Simulation summary

Ca2O2BrCl2 [C2/m] was studied in HSE (remark: doubtful: the cell and its end members may not have kept one structure), where its ΔE_mix vs. C2/m Ca2O2Cl3 and C2/m Ca2O2Br3 equals 2.880 meV atom⁻¹.